Calculated properties

MoO2Cl2 adsorbed on a full inhibitor layer of 3-hexyne (bound by hexyne → C6H9* + ½ H2; 3.0 per nm²), less one molecule per cell, on bare (111) face of platinum (1.67 nm² cell) was studied in r²SCAN+rVV10, where its nearest-neighbour distance from the molecule's O to surface Pt equals 2.17 Å, its nearest-neighbour distance from the molecule's Cl to surface Pt equals 2.40 Å, its nearest-neighbour distance from the molecule's Mo to surface Pt equals 2.56 Å, its z-position of the precursor Mo relative to the top heavy atom of the undisturbed layer equals -1.6 Å and its net molecular charge in the adsorbed state (Bader partitioning) equals -0.48 e.